Calculated properties

WMo₃O₈ (#1)
functional: r²SCAN
mean atomic volume: 10.9 A^3/atom